Q: What does G0W0@ωB97X-D3(BJ)//ωB97X-D3(BJ) give for gaseous SiH3(NiPr2) (name: (diisopropylamino)silane (DIPAS)) (remark: not checked against measurements)?
A: The vertical ionization energy from occupied level 17 (counted from the HOMO, degenerate levels as one) is 22.4 eV, the vertical ionization energy from occupied level 18 (counted from the HOMO, degenerate levels as one) is 23.4 eV, the vertical ionization energy from occupied level 19 (counted from the HOMO, degenerate levels as one) is 25.0 eV and the vertical ionization energy from occupied level 20 (counted from the HOMO, degenerate levels as one) is 27.8 eV.